First-principles data

At the MACE-MPA-0 (machine-learned potential) level, Zn2Hg3SSe4 [#160] shows a lowest optical-branch frequency at the BZ center (negative for an imaginary mode) of 16.83 cm-1.